Si2CN4 [Aea2, no. 41], point defect Ag_Si by DFT (r2SCAN) → shortest Ag–N separation, defect charge -3 2.14 Å, Ag off-site displacement, q = -3 0.82 Å
Si2ON2 [Cmc21, no. 36], point defect Ag_Si by hybrid DFT (HSE06) → shortest Ag–N separation, defect charge -5 2.23 Å, Ag off-site displacement, q = -5 0.94 Å